DFT results

monoclinic HfO2, N_{O}-N_{O} associate, 3-fold Hf-coordinated O site (mean distance 2.08 Å) and 3-fold Hf-coordinated O site (mean distance 2.08 Å), total magnetic moment 1 μB for q = +1 and 0 μB for q = 0 / HSE06 (remark: it has rearranged away from the named sites; one charge is never the lowest (negative U); such values missed their lab check) / luminescence band width at 0 K for capture of an electron by the defect with charge +1 0.43 eV